Simulation summary

Formula, Symmetry, System, Theory, Formation energy E_f [eV]
Cd1 Hg1 Te2, No. 6, "neutral vacant Cd site (site 1 of 3), 24-atom cell, from the pure elements", PBEsol, 2.18